DFT results

We ran LAK on the F_O defect in a TiN(111)/orthorhombic Hf0.5Zr0.5O2/TiN(111) capacitor (interface 1, 1.1 Å from the electrode's outermost plane, site bonded to 3 Ti and 1 Zr, 6.3×10¹³ /cm²) (remark: one site in one model; includes another atom's leaving its site; the oxide holds a little charge at the Fermi level; only its sign was checked against measurements) and found that its ΔSBH for electrons (positive = increase in effective work function) is 0.00 eV.